DFT results

- ZnLaScCd (F-43m): r2SCAN (remark: without LO-TO splitting) highest zone-center phonon frequency 153 cm-1